Computed values

a collision-limit estimate on PBE0-D3(BJ) run on gas-phase reaction Hf(nPr)Cl3 → HfCl3 + nPr (remark: not checked against measurements) finished: common logarithm of an upper bound on the high-pressure-limit rate constant in s⁻¹ at 200 °C = -13.4, common logarithm of an upper bound on the high-pressure-limit rate constant in s⁻¹ at 300 °C = -7.7, common logarithm of an upper bound on the high-pressure-limit rate constant in s⁻¹ at 400 °C = -3.7
r²SCAN on r²SCAN+rVV10 geometries run on bare amorphous InGaZnO4, C atom (bonded to 3 H and Pt; one of 3 alike) of intact adsorbed Pt(MeCp)Me3, coverage 0.86 per nm² (remark: one small patch, and a learned potential made the glass) finished: ground-state Bader charge of C = -0.06 e, final-state Bader charge of C, including the core-hole charge = -1.05 e, number of electrons gained by the adsorbate on core-hole formation from Bader analysis, which overestimates the charge transfer = 0.14, initial-state C 1s CLS range over like atoms (max − min) = 0.26 eV